Computed values

Formula & Symmetry & Case & Theory & Result \\
\hline
Ni2YGeAs & I4mm & on the lattice of YNi2GeP & PBEsol & lowest zone-center optical phonon frequency (negative if imaginary) 91.45 1/cm \\
ordered Ba0.5Sr0.25Ca0.25Se & P2/m & - & r²SCAN & lowest zone-center optical phonon frequency (negative if imaginary) 59.90 1/cm; mean high-frequency relative permittivity 4.879; orientationally averaged refractive index in the long-wavelength limit 2.209 \\
S & Cmcm & at 6 GPa & HSE06+D3 & lowest zone-center optical phonon frequency (negative if imaginary) 52.29 1/cm \\
Cd2SnGeP4 & I-4 & +3.6% biaxial strain in the (100) plane & PBEsol & lowest zone-center optical phonon frequency (negative if imaginary) 59.87 1/cm \\
Ag3PdTi4 & P4/mmm & - & MACE-MPA-0 (machine-learned potential) & lowest zone-center optical phonon frequency (negative if imaginary) 56.21 1/cm \\
CdK2SiSe4 & I-42m & - & PET-OMAD-S (machine-learned potential) & lowest zone-center optical phonon frequency (negative if imaginary) 59.30 1/cm \\
Ta2Mg2O7 & C2/m & - & HSE06 & lowest zone-center optical phonon frequency (negative if imaginary) 34.50 1/cm \\
LuCdAsS & R3m & on the lattice of CdInAsS & PBEsol & lowest zone-center optical phonon frequency (negative if imaginary) 19.03 1/cm \\
Ga2ZnSe2 & R-3m & - & r²SCAN & lowest zone-center optical phonon frequency (negative if imaginary) 15.47 1/cm; mean high-frequency relative permittivity 8.041; orientationally averaged refractive index in the long-wavelength limit 2.836 \\
MoB3 (molybdenum triboride) & R-3m & +0.8% biaxial strain in the (0001) plane & HSE06 & lowest zone-center optical phonon frequency (negative if imaginary) 262.5 1/cm \\
WSiGe & P3212 & on the lattice of TaSiGe & PET-OMat-S (machine-learned potential) & lowest zone-center optical phonon frequency (negative if imaginary) 97.19 1/cm \\
K3ClBr2 & P-3m1 & - & MACE-MPA-0 (machine-learned potential) & lowest zone-center optical phonon frequency (negative if imaginary) 51.90 1/cm \\